{"compound": "Cr-doped monoclinic HfO2 (P21/c) with Cr on 6.25% of cation sites and charge-compensating vacancies on 1.56% of O sites", "system": "stress-free, one quasi-random Hf30Cr2O63 cell", "method": "DFT-LDA", "remark": "not checked against measurements", "ε_∞ (mean)": 5.07}
{"compound": "tetragonal P42/nmc ZrO2 with Zn substituting 3.12% of the cation sites and charge-compensating vacancies on 1.56% of the O sites", "system": "clamped to the polar phase's (111) plane at -2% biaxial strain, in its own lowest orientation, one quasi-random Zr31ZnO63 cell", "method": "DFT (PBEsol)", "remark": "not checked against measurements", "ε_∞ (mean)": 5.50}
{"compound": "monoclinic (P21/c) Hf0.5Zr0.5O2 with V on 6.25% of the cation sites and N on 3.12% of the anion sites", "system": "stress-free, one quasi-random Hf15Zr15V2O62N2 cell", "method": "r²SCAN+rVV10", "remark": "not checked against measurements", "ε_∞ (mean)": 4.93}
{"compound": "tetragonal (P42/nmc) Hf0.5Zr0.5O2", "system": "clamped to the polar phase's (101) plane at +1% biaxial strain, in its own lowest orientation, one quasi-random Hf16Zr16O64 cell", "method": "DFT (PBEsol)", "remark": "not checked against measurements", "ε_∞ (mean)": 5.37}